r2SCAN run on In2O3 (C2/m), no spin finished: density = 6.98 g/cm³, cohesive energy = 4.41 eV/atom [experimental value: In2O3 (Ia-3): cohesive energy = 4.46 eV per atom (heats of formation); In2O3 (bcc, Ia-3): density = 7.18 g/cm³]
r2SCAN+rVV10 run on VW3Se5S3 (R3m) finished: density = 7.79 g/cm³, energy above competing phases = 39 meV/atom, cohesive energy = 5.15 eV/atom, states at Fermi level = 0.27 per eV per atom
r2SCANh run on Ti2VO6 (P42/m) finished: theoretical band gap = 2.20 eV
AMSET without the carriers' screening of phonons (r2SCAN's bands fitted to HSE06's, with spin-orbit coupling) run on Te8S (C2), temperature: 900, bands: hse06, carriers: electrons, doping: 19 finished: mobility of electrons at 900 K by AMSET = 15 cm²/(V s), mobility of electrons at 900 K by AMSET along the second-best axis = 15 cm²/(V s), share of polar phonons in the pure crystal's scattering of electrons at 900 K = 73 %, rate at which polar phonons scatter electrons in the pure crystal at 900 K = 82.8 per ps, mobility with 10¹⁹ electrons per cm³ at 900 K by AMSET = 14 cm²/(V s), conductivity with 10¹⁹ electrons per cm³ at 900 K by AMSET = 23 S/cm
r2SCAN+rVV10 run on ordered GaSe0.75S0.25 (P63/mmc) finished: net magnetic moment = 0.00 μB per atom
G0W0 with the Bethe-Salpeter equation (from r2SCAN) run on CsLiGa2S2Cl4 (P1) (remark: estimated for the indirect exciton, with the direct one at 4.85 eV) finished: theoretical optical gap by G0W0 and the Bethe-Salpeter equation = 4.76 eV
HSE06 with spin-orbit coupling run on SnGeTeS (R3m) finished: linear coefficient of the conduction edge's spin splitting in HSE06 = 0.98 eV Å, overall share of the conduction edge's spins on one axis in HSE06 = 39 %, excess of the least direct gap over the band gap with spin-orbit coupling in HSE06 = 0.14 eV, overall share of the valence edge's spins on one axis in HSE06 = 50 %, valley splitting of the valence edge in HSE06 = 0.000 meV, share of Rashba's pattern in the conduction edge's spins in HSE06 = 78 %
a model fitted to full electron-phonon transport (PBEsol, on bands fitted to HSE06's) run on Zn2VN3 (Cmc21) finished: best power factor with electrons, as a mean over directions, by a model fitted to full matrix elements = 9.7 μW/(cm K²)